First-principles data

C14 TiCr2 (P63/mmc, no. 194), under an applied pressure of 3 GPa by DFT (r2SCAN) -> change in volume -1.368 %
Co1 Pd1 Pt1 Si3 (P4mm, no. 99), under an applied pressure of 10 GPa by DFT (r2SCAN) -> change in volume -4.481 %
Co1 Ge2 Ir3 (P-6m2, no. 187), under an applied pressure of 6 GPa by DFT (r2SCAN) -> change in volume -2.161 %
Au2 Ga1 Zn1 (P63/mmc, no. 194), under an applied pressure of 10 GPa by DFT (r2SCAN) -> change in volume -6.806 %